YCuSn (space group P4/nmm) was studied in HSE (remark: without LO-TO splitting), where its highest-frequency Γ mode without LO–TO splitting equals 188 1/cm.